First-principles data

spinel Dy2CdS4
functional: DFT-r2SCAN
density: 5.30 g/cm³
energy above competing phases: -1 meV/atom
measured: density = 5.22 g/cm³ (spinel, directly measured)

orthorhombic Ca2NiPtP2 [Pmc21, orthorhombic]
functional: DFT-r2SCAN
density: 5.81 g/cm³
cohesive energy: 4.70 eV/atom
states at Fermi level: 0.438 per eV per atom

tetragonal Y5SnS4 [I4/m, tetragonal]
functional: r2SCAN+rVV10
density: 5.04 g/cm³
energy above competing phases: 47 meV/atom
cohesive energy: 5.75 eV/atom
states at Fermi level: 0.35 per eV per atom

orthorhombic SrCoAl4 [Pmma, orthorhombic]
functional: DFT-r2SCAN
density: 3.74 g/cm³
energy above competing phases: 26 meV/atom
cohesive energy: 3.84 eV/atom
states at Fermi level: 0.36 per eV per atom

As2O3 [P21]
functional: r2SCAN+rVV10
density: 4.12 g/cm³
energy above competing phases: 11 meV/atom
cohesive energy: 4.22 eV/atom
measured: As2O3 (cubic, Fd-3m): density = 3.865 g/cm³; As2O3 (phase not stated): cohesive energy = 4.16 eV per atom (heats of formation)

HfBr [R-3m]
functional: DFT-r2SCAN
density: 8.53 g/cm³
energy above competing phases: -96 meV/atom
cohesive energy: 4.95 eV/atom
states at Fermi level: 0.12 per eV per atom

tetragonal Ni6AlGe [P4/mmm, tetragonal]
functional: DFT-r2SCAN
density: 8.53 g/cm³
energy above competing phases: 0 meV/atom
cohesive energy: 4.76 eV/atom
states at Fermi level: 0.65 per eV per atom

ScMg15Cu16As16H [Pm], no spin
functional: DFT-r2SCAN
density: 5.54 g/cm³
cohesive energy: 3.28 eV/atom

orthorhombic RuMo7S16 [Amm2, orthorhombic]
functional: r2SCAN+rVV10
density: 4.91 g/cm³
energy above competing phases: 87 meV/atom
cohesive energy: 4.95 eV/atom

orthorhombic Ba3IrIn [Pnma, orthorhombic]
functional: DFT-r2SCAN
density: 5.60 g/cm³
energy above competing phases: 106 meV/atom
cohesive energy: 3.41 eV/atom
states at Fermi level: 0.83 per eV per atom

hexagonal Ni3Zn4 [P63/m, hexagonal]
functional: DFT-r2SCAN
density: 8.68 g/cm³
energy above competing phases: 66 meV/atom
cohesive energy: 2.99 eV/atom
states at Fermi level: 0.48 per eV per atom

monoclinic sodium indium tungstate (NaInW2O8) [P2/c, monoclinic]
functional: DFT-r2SCAN
density: 7.11 g/cm³
energy above competing phases: -33 meV/atom
cohesive energy: 5.76 eV/atom
measured: density = 7.01 g/cm³ (single crystal)

BaSi2-type barium digermanide
functional: DFT-r2SCAN
density: 5.10 g/cm³
energy above competing phases: -60 meV/atom
cohesive energy: 3.90 eV/atom
measured: density = 5.14 g/cm³ (orthorhombic BaSi2 type)

orthorhombic Rb2Cu2SnTe4 [Ibam, orthorhombic]
functional: r2SCAN+rVV10
density: 5.31 g/cm³
energy above competing phases: 35 meV/atom
cohesive energy: 3.16 eV/atom

orthorhombic NdPtSn [Pnma, orthorhombic]
functional: DFT-r2SCAN
density: 10.92 g/cm³
energy above competing phases: -116 meV/atom
states at Fermi level: 0.51 per eV per atom

Nb6Ni16Si7 G phase
functional: DFT-r2SCAN
density: 8.07 g/cm³
energy above competing phases: -61 meV/atom
cohesive energy: 5.64 eV/atom
states at Fermi level: 0.63 per eV per atom

Ba3In2O5F2 [I4/mmm]
functional: DFT-r2SCAN
density: 6.29 g/cm³
energy above competing phases: 10 meV/atom
cohesive energy: 5.03 eV/atom

orthorhombic Mg2Ru5B4 [Pbam, orthorhombic]
functional: DFT-r2SCAN
density: 8.06 g/cm³
energy above competing phases: -89 meV/atom
cohesive energy: 5.81 eV/atom
states at Fermi level: 0.41 per eV per atom

Ba2MnGe2OS6 [P-421m]
functional: DFT-r2SCAN
density: 3.68 g/cm³
cohesive energy: 4.46 eV/atom

monoclinic V15WP64 [C2, monoclinic]
functional: DFT-r2SCAN
density: 3.68 g/cm³
energy above competing phases: 0 meV/atom
cohesive energy: 4.12 eV/atom

tetragonal AgCd2AlSe4 [I-42m, tetragonal]
functional: r2SCAN+rVV10
density: 5.33 g/cm³
energy above competing phases: -1 meV/atom
cohesive energy: 3.27 eV/atom

tetragonal LaNi2Ge2 [I4/mmm, tetragonal]
functional: DFT-r2SCAN
density: 7.70 g/cm³
energy above competing phases: -26 meV/atom
cohesive energy: 4.90 eV/atom
states at Fermi level: 0.79 per eV per atom

hexagonal CaPt3Ag2 [P6/mmm, hexagonal]
functional: DFT-r2SCAN
density: 12.27 g/cm³
energy above competing phases: 138 meV/atom
cohesive energy: 4.57 eV/atom
states at Fermi level: 0.31 per eV per atom

orthorhombic Co2Mn3O8 [Pmn21, orthorhombic]
functional: DFT-r2SCAN
density: 5.29 g/cm³
energy above competing phases: -7 meV/atom
cohesive energy: 5.03 eV/atom
measured: density = 5.13 g/cm³ (orthorhombic)